First-principles data

## ScBiH₂ClI₃ [No. 156]
rVV10 results
energy of formation: -0.86 eV per atom

## Zr3As4 [I-43d]
SCAN results
energy of formation: -1.05 eV per atom

## AgCdGaTe₃ [No. 9]
r2SCAN meta-GGA results
energy of formation: -0.40 eV per atom

## MgCu₂TiTe₄ [No. 82]
MACE-MPA-0 (machine-learned potential) results
energy of formation: -0.42 eV per atom

## Pt2Ag3 [I4/mmm]
HSE06 hybrid DFT results
energy of formation: -0.01 eV per atom

## Mn₂IrZn₂PtAl₂ [No. 115]
SevenNet-0 (machine-learned potential) results
remark: doubtful: it relaxed to a cell whose proportions differ from the given one's by over 8%
energy of formation: -0.42 eV per atom

## Sc2MnCuIn4 [Amm2]
DFT-LDA results
remark: doubtful: it includes the strain energy of another functional's geometry
energy of formation: -0.18 eV per atom

## Rb₂CaSnTe₄ [No. 121]
PET-OMAD-S+D3(BJ) (machine-learned potential) results
energy of formation: -0.90 eV per atom